Simulation summary

a ferroelectric Pca2_1 Hf0.5Zr0.5O2(111) film sandwiched between Ru(0001) electrodes under short-circuit conditions (6 cation planes thick, ordered alloy, hcp Ru strained to fit the film, abrupt single-domain model, polarization counted from cubic fluorite, with W in place of all the outermost cations and 1 O added for each outermost cation at its top interface, polarized toward the top interface, planes counted from the interface that the polarization points away from) was studied in r2SCAN+rVV10 (remark: not checked against measurements; the film became distorted at an interface), where its polar cation–anion off-centring along the film normal in cation layer 1 equals 0.13 Å, its polar cation–anion off-centring along the film normal in cation layer 2 equals 0.16 Å, its polar cation–anion off-centring along the film normal in cation layer 3 equals 0.15 Å, its polar cation–anion off-centring along the film normal in cation layer 4 equals 0.15 Å, its polar cation–anion off-centring along the film normal in cation layer 5 equals 0.13 Å and its polar cation–anion off-centring along the film normal in cation layer 6 equals 0.26 Å.